First-principles data

tetragonal FeCo14Ge (P4/mmm) by r2SCAN -> mean atomic volume 11.1 Å³ per atom
tetragonal CrB by r2SCAN (remark: the magnetic order is undecided) -> magnetic moment 0.00 μB per atom
rhombohedral La2C(10-17) (R-3m) by r2SCAN -> vacuum work function 2.39 eV
B2 NiGa(110), sites: 1 by RPA, on RPBE's structures -> E_ads^RPA(H2O) -0.09 eV, E_ads^RPA(NH3) -0.08 eV, RPA adsorption energy difference (H2O minus NH3) -0.01 eV
triclinic SmCuW2O8 (P-1) by r2SCAN -> E_form -2.46 eV per atom
zinc-blende InP by derived from HSE06, and from the study of doping limits (r2SCAN+rVV10, against HSE06's band edges) -> separation of the n-type and p-type Fermi-level pinning energies 2.71 eV
rhombohedral Mg4ZnSe5 (R3m) by r2SCAN -> clamped-ion permittivity ε∞ computed with the r2SCAN functional 4.64
CsAg (R-3m), (0001) surface by r2SCAN -> surface energy γ 0.07 J m⁻²
Tb2FeC4 (Ibam), (110) surface by RPA, on RPBE's structures -> E_ads^RPA(CO) -1.12 eV
rhombohedral HfZr3N4 (R-3m) by r2SCAN -> density 8.83 g/cc, E_hull (compound itself excluded from the hull) 32 meV atom⁻¹, cohesive energy per atom 7.26 eV per atom, D(EF) 0.30 per eV per atom
orthorhombic BaErAuSe3 (Cmcm) by r2SCAN+rVV10 -> density 7.86 g/cc, E_hull (compound itself excluded from the hull) 23 meV atom⁻¹
monoclinic Dy2CuGe2O8 (Cm) by r2SCAN (remark: 4f moments left out) -> magnetic moment 0.00 μB per atom
triclinic CaPb15Tm8Sb8O48(011) (P1) by r2SCAN -> surface energy γ 0.84 J m⁻²
orthorhombic BiNbO4 (Pbcn) by r2SCAN+rVV10 (remark: with spin-orbit coupling) -> E_hull (compound itself excluded from the hull) 39 meV atom⁻¹
tetragonal TiGeO4 (I4_1md) by HSE06 -> calculated band gap Eg 3.16 eV
tetragonal HgBeTe2 (I-42d), P_Te defect by the study of a defect (r2SCAN+rVV10, against HSE06's band edges) -> defect formation enthalpy at mid-gap EF under the growth conditions most favourable to the defect 0.28 eV
monoclinic BaSe2 (C2/c) by r2SCAN+rVV10 -> density 4.96 g/cc, E_hull (compound itself excluded from the hull) 11 meV atom⁻¹, cohesive energy per atom 4.18 eV per atom [experiment: density 4.94 g/cm³ (ThC2 type, X-ray diffraction)]
orthorhombic Ca3MgTe4 (Cmmm) by r2SCAN -> calculated Eg (direct) 2.07 eV
beta-LiGaO2, neutral V_O defect, O-rich chemical potentials by r2SCAN -> formation energy 4.59 eV
Ag2InGaTe4 (I-4), (110) surface by r2SCAN (remark: on (110), next to In and Te) -> r2SCAN activation energy for dissociation of adsorbed H2 1.11 eV, r2SCAN activation energy for H2 dissociation from the gas phase 1.053 eV, energy of dissociatively adsorbed H2 with adjacent fragments, using the r²SCAN functional 0.24 eV, r²SCAN transition state energy for dissociative chemisorption of H2 1.05 eV
monoclinic Zn2Sn2As3P (C2) by the study of doping limits (r2SCAN+rVV10, against HSE06's band edges) -> n-type Fermi-level pinning position below the conduction band edge -0.10 eV, p-type doping limit relative to the valence band maximum -0.15 eV, lower of the two doping limits, each measured into the gap from its band edge -0.15 eV
Ge2Ta2O7 (Cmc21), (010) surface by HSE06, as a correction to r2SCAN (remark: about 1.0 eV more on a face of like energy; the crystal distorts in a learned potential) -> HSE06 electron affinity 2.72 eV, ionisation energy (IE) of the most stable crystal face calculated with HSE06 5.78 eV
cubic Y7MoNi8Bi8(111) (F-43m) by r2SCAN -> surface energy γ 1.12 J m⁻²
orthorhombic ScPtSi (Pnma) by r2SCAN+rVV10 -> E_surf for the lowest-energy termination of the most easily formed face 1.76 J m⁻², Φ (lowest-energy face, lowest-energy termination) 3.63 eV
orthorhombic CrNbO4 (Pbcn), neutral V_O defect, O-rich chemical potentials by r2SCAN -> formation energy 5.42 eV
monoclinic AlTaO4 (C2/m), N_i defect by r2SCAN (remark: with one O atom pushed out of its site) -> binding energy (BE) of one additional N atom -3.73 eV, relaxation volume of one N interstitial 4.0 Å³
orthorhombic InF (Pbcm) by G0W0@r2SCAN (with r2SCAN's spin-orbit coupling added) -> calculated direct bandgap Eg,dir (G0W0 with SOC) 1.95 eV, calculated difference between the direct and fundamental band gaps (G0W0+SOC) 0.43 eV
monoclinic PbMg7Hg8O16 (C2/m) by r2SCANh -> density 8.29 g/cc, E_hull (compound itself excluded from the hull) 43 meV atom⁻¹
tetragonal CaNi2P2 (I4/mmm) by r2SCAN+rVV10 -> magnetic moment 0.00 μB per atom
orthorhombic CaAuCd(100) (Pnma) by r2SCAN -> surface energy γ 0.88 J m⁻²
trigonal Nd3P2Te(10-12) (P-3m1) by RPBE -> ΔE_H (RPBE) 0.506 eV, adsorption energy of CO calculated with the RPBE functional -0.41 eV, RPBE adsorption energy of H relative to that of CO 0.91 eV
tetragonal Ir4Si5 (P-4c2) by G0W0@r2SCAN -> calculated QP gap at the G0W0 level 0.61 eV